Calculated properties

Calculations on ordered In₀.₂Al₀.₈P (C2, No. 5) with r²SCANh yield a net moment of 0.00 μB per atom.
With DFT-r2SCAN, we obtain for Sn₃MnZr₅ (P6₃/mcm, No. 193) a net moment of 0.00 μB per atom.